Crystal; Space group; Case; Functional; Remark; Result
gas-phase reaction SbI3 → SbI2 + I; -; -; a collision-limit estimate on ωB97M(2)//PBE0-D3(BJ); not checked against measurements; "log10 of the upper limit to the high-pressure-limit rate constant (s⁻¹) at 200 °C -5.1; log10 of the upper limit to the high-pressure-limit rate constant (s⁻¹) at 300 °C -1.2; log10 of the upper limit to the high-pressure-limit rate constant (s⁻¹) at 400 °C 1.5"
aqueous cleavage of the B-O bond of B(OH)2-OPO(OH)2 (a cluster model of borophosphosilicate glass) by water; -; associative reaction in pure water with 3 more waters included explicitly; PBE0-D3(BJ)/SMD//B3LYP-D4; "this method missed its lab check; the change with temperature is unreliable"; "common logarithm of the transition-state theory (TST) rate per bond per second in pure water at 80 °C 8.3; common logarithm of the transition-state theory (TST) rate per bond per second in pure water at 160 °C 9.1"
V_O + 2 H near the a-HfO₂/a-InGaZn₄O₇ interface; -; at a depth of 1.0 Å in amorphous HfO₂ from interface 1; DFT (r2SCAN); "one site in one model; the defect moves or rebonds away from this site; a lower structure may be missing; the passivant doesn't stay bonded at the defect; its depth differs with its charge; not checked against measurements"; "binding energy (positive if bound) relative to 2 separate atoms of interstitial H 4.7 Å into the amorphous HfO₂, Fermi level at the VBM of amorphous InGaZn₄O₇ -2.01 eV; binding energy (positive if bound) relative to 2 separate atoms of interstitial H 4.7 Å into the amorphous HfO₂, Fermi level at mid-gap of amorphous InGaZn₄O₇ -2.01 eV; E_bind (>0 if bound) with respect to 2 separate H_i at 4.7 Å inside a-HfO₂, EF at the a-InGaZn₄O₇ conduction-band minimum -2.01 eV"
MoF₆* + SiH₃* → MoF₅* + SiH₃F* on Mo(111); -; -; r2SCAN+rVV10//rev-vdW-DF2; this method puts whole depositions too far uphill; reaction energy relative to isolated adsorbed species, without coadsorbate interactions -0.78 eV
gaseous SnMe3(dmae)⁺; -; doublet, cation of: (2-dimethylaminoethoxo)trimethyltin; ωB97X-D3(BJ); -; "distance from the tin centre to a ligand carbon atom 2.118 Å; Sn-O internuclear distance 2.042 Å; Sn-N internuclear distance 4.844 Å; smallest C–Sn–C valence angle 114 °; maximum C–Sn–C valence angle 116 °; smallest angle between Sn–C and Sn–N bonds at the same Sn atom 99 °"
a free-standing (101) film of 3 cation layers cut from polar orthorhombic (Pca21) HfO2; -; polar axis c, bare, faces named by its polarization as cut; r2SCAN+rVV10; "not checked against measurements; the film left that phase as it relaxed, and what it became depends on the search"; "mean d(M–O_2c) at the P⁺ surface 1.99 Å; ⟨q_Bader⟩ of O_2c at the positive polar surface -1.24 e; mean d(M–O_3c) at the P⁺ surface 2.13 Å; ⟨q_Bader⟩ of O_3c at the positive polar surface -1.31 e"
pair of neutral Be and Rb atoms in vacuum; -; lowest electronic state found, relative to the separated-atom limit; scalar-relativistic CCSD(T); not checked against measurements; "two-body interaction energy at 2.4 Å separation 1.195 eV; two-body interaction energy at 2.6 Å separation 0.763 eV; two-body interaction energy at 2.8 Å separation 0.379 eV; two-body interaction energy at 3 Å separation 0.151 eV"
bare W(110) as against amorphous SiO₂ with 4.1 × 10¹⁴ OH/cm²; -; "initial uptake of tricarbonyl(trimethylenemethane)ruthenium after the inhibitor 3-hexyne (100 Pa; a layer with a one-molecule gap in each cell wherever it stays), precursor pressure of 10 Pa"; transition-state theory on rev-vdW-DF2//r2SCAN+rVV10 (no better than guessing on published processes); "this method missed its lab check on sticking probabilities; first steps on ideal surfaces, not a film's selectivity; one patch of a glass that a learned potential made; the limits are for a further step that takes 1 s or no time; the reference surface relaxed to a lower form; the slab has a lower form; this approach missed its lab check on selectivity; uptake on W(110) is rough"; "lower limit of the common logarithm of the W(110)-to-SiO₂ uptake-rate ratio at 250 °C 2.5; lower limit of the common logarithm of the W(110)-to-SiO₂ uptake-rate ratio at 350 °C 1.9; upper limit of log10 of the uptake rate on W(110) over that on SiO₂ at 250 °C 4.9; upper limit of log10 of the uptake rate on W(110) over that on SiO₂ at 350 °C 5.9"
niobium tetratelluride; P4/mcc; geometry optimized at the r²SCAN level; DFT-PBEsol; without dispersion, so weakly bound layers or chains may lie too far apart; "ballistic conductance per unit area across the (001) plane 0.254 ×10¹⁵ S/m²; ballistic conductance per unit area across the (100) plane 0.114 ×10¹⁵ S/m²; ballistic conductance per unit area across the (110) plane 0.116 ×10¹⁵ S/m²; ballistic conductance per unit area across the (101) plane 0.204 ×10¹⁵ S/m²; ballistic conductance per unit area across the (111) plane 0.178 ×10¹⁵ S/m²"
gas-phase reaction IrCp(chd) → IrCp + chd; -; chd: 1,3-cyclohexadiene; CCSD(T)//PBE0-D3(BJ); not checked against measurements; enthalpy of bond dissociation at 298 K 472.4 kJ mol⁻¹
the gas-phase dissociative ionization e⁻ + InH2F → InH2 + F⁺ + 2 e⁻; -; -; r2SCAN-D4//ωB97X-D3(BJ); not checked against measurements; thermochemical threshold at 0 K 22.57 eV
gas-phase dissociative ionization e⁻ + PH2(NHMe) → PH2 + NHMe⁺ (rearranged) + 2 e⁻; -; -; CCSD(T)//ωB97X-D3(BJ); not checked against measurements; thermochemical threshold at 0 K 8.98 eV
reaction Ru(cyclo[CH2CHCHCHCHCH])* → Ru* + cyclo[CH2CHCHCHCHCH]* on Ru/Si-terminated CsCl-type RuSi(110); -; -; harmonic transition-state theory on optB88-vdW//rev-vdW-DF2; "the same calculation in rev-vdW-DF2 missed its lab check on barriers; a much lower path may exist; DFT didn't follow the whole path"; "log10 of the forward rate constant in s⁻¹ at 200 °C -6.4; log10 of the forward rate constant in s⁻¹ at 300 °C -3.2; log10 of the forward rate constant in s⁻¹ at 400 °C -1.0; log10 kb (s⁻¹ per site, unit coverages) at 300 °C 7.8"
amorphous ZrO₂ film on amorphous Al₂O₃; -; "O atom (bonded to 1 H at 1.00 Å and 2 Al at 1.80 to 1.82 Å; bonded to the added H; 2.9 Å into the amorphous Al2O3 from the interface) at interstitial H (charge +1; 2.2 Å into the amorphous Al2O3 from the interface) in a stack"; HSE06 ΔSCF; "atoms' shifts narrowly missed their lab check; one small model of the interface; includes a wider rearrangement of the stack; includes this model's interface dipole"; O 1s CLS vs. mean BE inside defect-free a-ZrO₂ 2.70 eV
gas-phase DEA reaction MoCl₄ + e⁻ → MoCl₃⁻ + Cl; -; -; ωB97M-V//ωB97X-D3(BJ); not checked against measurements; thermochemical threshold at 0 K 0.78 eV
amorphous InZnO_x (In/Zn = 1/2); -; "O atom (bonded to 3 In; to 3 In and 1 Zn without the defect; 2.38 Å from the defect) at interstitial H (charge -1; as a hydroxyl; nearest metals Zn at 2.5 Å, Zn at 2.5 Å, Zn at 2.6 Å, Zn at 2.6 Å and In at 2.7 Å)"; HSE06 on r2SCAN geometries; "such values missed their lab check; a learned potential made the glass; it may ionize in a larger cell; metals trap two of the electrons, and in HSE06 such forms are almost never as stable as charge +1"; nuclear quadrupole coupling constant C_Q of ¹⁷O 3.46 MHz
gas-phase dissociation InMe(OAc) → In(OAc) + CH3; -; -; PBE0-D3(BJ)//ωB97X-D3(BJ); not checked against measurements; BDE at 0 K 0.75 eV
cubic diamond (carbon); -; substitutional Co impurity (CoC), q = +1; DFT-PBEsol; from a small supercell, whose images affect the defect strongly; "d(Co–C) for the 4 closest C atoms 1.73 Å; stretching force constant between cobalt and each of its 4 nearest carbon atoms 25.3 eV/Å²"
MgO; Fm-3m; vacancy of Mg next to a vacancy of O, charge 0, atom: Mg with 5 O at 1.96 to 2.06 Å, 2.3 Å from the defect; HSE06 ΔSCF on r2SCAN geometries; "such values missed their lab check, which had only other elements; the frozen core may make Mg's shifts 10 to 20% too large"; Mg 2p XPS chemical shift relative to the defect-free host 0.49 eV
pair of neutral Ca and In atoms in vacuum; -; lowest state found, V(r)/(Z_1Z_2e²/4πε_0r); scalar-relativistic r2SCAN; not checked against measurements; "screening function at an interatomic distance of 0.6 Å 0.0425; screening function at an interatomic distance of 0.7 Å 0.0288; screening function at an interatomic distance of 0.8 Å 0.0200; screening function at an interatomic distance of 0.9 Å 0.0144; screening function at an interatomic distance of 1 Å 0.0106; screening function at an interatomic distance of 1.1 Å 0.00796"
amorphous In-Ga-Zn oxide (In:Ga:Zn = 1:1:2); -; "O atom (bonded to 1 In and 3 Zn; 3.26 Å from the defect) at an O vacancy holding one H (charge -1; as H on metal; the missing O was bonded to 1 In, 1 Ga and 2 Zn; nearest metals In at 1.7 Å, In at 2.1 Å, Zn at 2.2 Å, Ga at 2.7 Å and Zn at 3.2 Å)"; DFT (r2SCAN); "not checked against measurements; a learned potential made the glass; metals trap two of the electrons, and in HSE06 such forms are almost never as stable as charge +1; includes a lasting rearrangement of the glass; without the cell's charged background, about 0.2 eV higher per unit of positive charge; with the core hole its sign may differ"; "O 1s BE shift (initial state only) vs. mean O BE of the defect-free film -0.05 eV; initial-state oxygen 1s core-electron binding energy minus that of the same atom without the defect 0.09 eV"
wurtzite AlN with Mg on 25% of the cation sites and Ta on 12.5% of the cation sites; -; (0001) film at +2% biaxial strain, one quasi-random Al30Mg12Ta6N48 cell; DFT (LDA); the same calculation in r2SCAN+rVV10 missed its lab check; thickness-mode electromechanical coupling coefficient kt² 37.4 %
sublimation 1/2 Zn2(C6H14NO)2(Et)2(s) → ZnC8H19NO(g) (C6H14NO has SMILES CC([O-])CCN(C)C); -; crystal of discrete molecules packed in P1̄, 2 f.u. in the primitive cell; rev-vdW-DF2; "this method missed its lab check on differences between like compounds; the volume may be wrong, to judge by measurements; this functional's sublimation energies depend on the pseudopotentials"; "E_sub (no ZPE or thermal corrections) 146.5 kJ mol⁻¹; ΔH_subl at T = 298 K 142.4 kJ mol⁻¹"
ZrAl3-type Pd₃Tl; I4/mmm; geometry optimized at the r²SCAN level; r2SCAN+SOC + Boltzmann transport with a constant mean free path; the same calculation in r2SCAN missed its lab check; "ordinary RH at 295 K (H ∥ a, low-field limit, negative if electron-like) 21.7 ×10⁻¹⁰ m³/C; ordinary Hall resistivity per unit field ρH/B at 295 K for weak B along c (negative for electron-like conduction) 1.96 ×10⁻¹⁰ m³/C; directionally averaged low-field Hall coefficient R0 at T = 295 K 15.1 ×10⁻¹⁰ m³/C"
fluorinated bixbyite Y2O3(111), with 3.1 F per nm²; -; reaction Y* + 3 F* + 3 CH4(g) → Y vacancy + Y(CH3)3(g) + 3 HF(g) at a top Y atom (originally bonded to 3 O and 3 F), 1.94 nm² cell; ωB97M-V//r2SCAN+rVV10; r2SCAN+rVV10 missed its lab check on which materials etch; ΔE_rxn per atom removed (overall reaction) 17.21 eV
clean W(110); -; "reaction [C2H3O2]* + Ru(EtCp)2 → EtCp* + [C2H3O2]Ru(EtCp)* (Ru(EtCp)2 = bis(ethylcyclopentadienyl)ruthenium) at a full inhibitor layer of acetic acid (bound by AcOH → C2H3O2* + ½ H2; 7.4 per nm²), 1.48 nm² supercell"; optB88-vdW//r2SCAN+rVV10; "not checked against measurements; from a constrained structure, not a true saddle"; "transition-state energy relative to the separated reactants 8.73 eV; activation barrier from the adsorbed state 9.46 eV"
amorphous SiO2 with 4.1 OH per nm²; -; full inhibitor layer of 1-hexyne (bound by BuCCH + H* → C6H11*), 1.45 nm² cell, 3.4 molecules per nm²; rev-vdW-DF2//r2SCAN+rVV10; "r2SCAN+rVV10 missed its lab check on layers' densities and losses; one patch of a glass that a learned potential made; the slab has a lower form; this layer may not form"; "mean ΔEr per molecule -1.60 eV; ΔE_rxn for re-adsorbing the most weakly bound molecule -1.44 eV"
aqueous-phase H₂O₂ oxidation of the SiH₂(OH)-Si(OH)₃ cluster model of Si at its Si-Si bond; -; 3 more waters included explicitly, 1 mol dm⁻³ etchant, oxidation proceeds stepwise; B3LYP-D4/C-PCM; this method missed its lab check; ΔG at 25 °C from the lower to the upper of the two points defining the ωB97M-V barrier 77.4 kJ mol⁻¹
removal of one bromine atom from an isolated GeHBr molecule to leave GeH; -; -; PBE0-D3(BJ)//ωB97X-D3(BJ); not checked against measurements; BDE at 0 K 3.50 eV
In-Ga-Zn oxide (amorphous, 2:1:2 metal atomic ratio); -; "O atom (bonded to 2 In and 2 Zn; 2.97 Å from the defect) at an O vacancy (charge 0; the missing O was bonded to 1 In, 1 Ga and 1 Zn; nearest metals Ga at 1.5 Å, Zn at 1.6 Å, In at 2.2 Å, Zn at 3.3 Å and Zn at 3.4 Å)"; LAK on r2SCAN geometries; "such values missed their lab check; a learned potential made the glass"; nuclear quadrupole coupling constant C_Q of ¹⁷O 2.87 MHz
titanium disilicide; Fddd; phosphorus atoms randomly occupying silicon lattice sites, Si-site fraction 9%, overall site fraction 6.2/100; r2SCAN on PBEsol geometries; -; density of states at the Fermi level 0.28 states/(eV atom)
reaction CuCl* → Cu* + Cl* on Al-terminated θ-CuAl2(001) precovered with 4.1 CH3 per nm²; -; surface cell area 1.46 nm²; optB88-vdW//rev-vdW-DF2; "the same calculation in rev-vdW-DF2 missed its lab check on clean surfaces' barriers; the surface itself rearranges; no saddle, as the path falls straight to the products; the top lies below the separated reactants or products"; E_max of the proposed path vs. gas-phase reactant -3.29 eV